Calculated properties

Calculations on K5ClF4 in R-3m with r2SCAN shifted to the HSE06 gap yield an onset of direct absorption at 1 per μm of 7.09 eV, a theoretical onset above band gap of 1.02 eV, an onset of direct absorption at 10 per μm of 8.09 eV, a direct absorption at 589 nm of 0.00 per μm and an efficiency of an ideal solar cell 0.5 μm thick by direct absorption of 0.0 %. Calculations on Ni7AlAs2 in I4/mmm with DFT (r2SCAN) yield a states at the Fermi level of 0.34 per eV per atom. With r2SCAN+rVV10, we obtain for NaCs2Sb in P6_3/mmc a quadrupole coupling size (Na) of 4.35 MHz, a highest NQR line (Na) of 2.18 MHz, a field gradient Vzz (Sb) of -3.32 ×10²¹ V/m², a field gradient's asymmetry (Sb) of 0.00, a quadrupole coupling size (Sb) of 43.6 MHz and a highest NQR line (Sb) of 13.1 MHz. Calculations on GaIrCoMg in F-43m with DFT (r2SCAN) yield a colour CIELAB (L*) of 83, a colour CIELAB (a*) of 0.00, a colour CIELAB (b*) of 8 and a colour CIELAB (C*) of 8. With r2SCAN+rVV10, we obtain for K5H4Br in R-3m a nearest neighbours (K–H) of 2.86 Å and a nearest neighbours (K–Br) of 3.18 Å. With r2SCAN+U, we obtain for PbMn3P3O12 in Imma a hole mass (along c) of 4.7 m_e and a hole mass (along a) of 6.2 m_e. Calculations on Ga2RhLa8 in C2/m with DFT (r2SCAN) yield a plasma frequency of 2.18 eV, a rms Fermi velocity of 2.51 ×10⁵ m/s, a resistivity times mean free path of 27.8 ×10⁻¹⁶ Ω m², a lowest plasma frequency of 2.11 eV, a highest plasma frequency of 2.30 eV and a resistivity times mean free path along best axis of 25.9 ×10⁻¹⁶ Ω m². Calculations on Ba2Pd6GeBi in C2/m with DFT (r2SCAN) yield a theoretical band gap of 0.00 eV. With r2SCAN+rVV10, we obtain for La6As5Se in C2/m a plasma frequency of 2.83 eV, a rms Fermi velocity of 6.56 ×10⁵ m/s, a resistivity times mean free path of 40.6 ×10⁻¹⁶ Ω m², a lowest plasma frequency of 2.73 eV, a highest plasma frequency of 2.92 eV and a resistivity times mean free path along best axis of 37.5 ×10⁻¹⁶ Ω m². With DFT (r2SCAN), we obtain for CaLa4N4 in I4/m an absorption of a small sphere in water (400 to 700 nm) of 9.2 μm²/μm³ and an absorption of a small sphere in water (700 to 1350 nm) of 12 μm²/μm³. Calculations on Sn2Ti5P2 in Cmce with DFT (r2SCAN) yield a field gradient Vzz (Sn) of 18.4 ×10²¹ V/m², a field gradient's asymmetry (Sn) of 0.90, a field gradient Vzz (P) of 2.31 ×10²¹ V/m² and a field gradient's asymmetry (P) of 0.90. With DFT (r2SCAN), we obtain for Mg2Ti4CN in P-3m1 a formation energy of -0.78 eV/atom. With hybrid DFT (HSE06), we obtain for Ca2FePtO6 in P21/c a theoretical band gap of 0.64 eV. Calculations on Zr2Ni2Pd2InAl in P-4m2 with DFT (r2SCAN) yield an electrons per atom (filled shells, Zr 4d) of 3.0, a band centre from the Fermi level (filled shells, Zr 4d) of -2.76 eV, an electrons per atom (filled shells, Ni 3d) of 8.9, a band centre from the Fermi level (filled shells, Ni 3d) of -1.83 eV, an electrons per atom (filled shells, Pd 4d) of 9.2 and a band centre from the Fermi level (filled shells, Pd 4d) of -3.92 eV. Calculations on C12H18 in P-1 with r2SCAN+rVV10 yield a nearest neighbours (C–H) of 1.09 Å and a nearest neighbours (C–C) of 1.40 Å. With DFT (r2SCAN), we obtain for CuRu2Sc3 in Cmmm a quadrupole coupling size (Cu) of 12.7 MHz and a highest NQR line (Cu) of 6.37 MHz. With DFT (r2SCAN), we obtain for RhCoZrHf in F-43m a theoretical band gap of 0.00 eV. Calculations on BeFeSi in I4mm with DFT (r2SCAN) yield a formation energy of -0.25 eV/atom. Calculations on CuZrSi2 in I4/mmm with DFT (r2SCAN) yield a colour CIELAB (L*) of 77, a colour CIELAB (a*) of 1, a colour CIELAB (b*) of -1 and a colour CIELAB (C*) of 2. Calculations on ordered In0.6Ga0.4 in C2/c with DFT (r2SCAN) yield a nearest neighbours (Ga–Ga) of 2.62 Å and a nearest neighbours (In–Ga) of 2.80 Å. Calculations on MoLiNaF6 in C2/c with r2SCAN+U shifted to the HSE06 gap yield a theoretical onset above band gap of 3.14 eV, an onset of direct absorption at 10 per μm of 5.83 eV, a direct absorption at 589 nm of 0.00 per μm and an efficiency of an ideal solar cell 0.5 μm thick by direct absorption of 1.7 %. Calculations on SrNi2P2O8 in P-1 with r2SCAN+U yield an elastic constant (C24) of 0.8 GPa, an elastic constant (C25) of 9.0 GPa, an elastic constant (C26) of 10.3 GPa, an elastic constant (C34) of 3.7 GPa, an elastic constant (C35) of 7.9 GPa and an elastic constant (C36) of 0.6 GPa. Calculations on Ga2CuNiSr2 in Ibam with DFT (r2SCAN) yield a formation energy of -0.33 eV/atom. Calculations on ZrNiF6 in R-3 with r2SCAN+U yield an electron density of states mass of 30 m_e, an effective density of conduction states at 300 K of 4.2e+21 per cm³, a distance to the next conduction band of its spin of 0.00 eV, a hole mass of 18 m_e, a hole density of states mass of 24 m_e and an effective density of valence states at 300 K of 3e+21 per cm³.